r2SCAN+rVV10 run on BaSrPt (0001) (R-3m) finished: surface energy per unit area = 0.3 J/m2
r²SCAN run on LaCuOTe (001) (P4/nmm) finished: surface energy per unit area = 0.7 J/m2
r²SCAN run on Zr2TiSi2 (301) (P4/mbm) finished: surface energy per unit area = 2.1 J/m2
r2SCAN+rVV10 run on CaIn2Se4 (Pnma), (110) surface finished: surface energy per unit area = 0.6 J/m2